At the r2SCAN level, Ti4CBi2 (space group Pbam) shows a magnetic moment per atom of 0.11 Bohr magnetons per atom.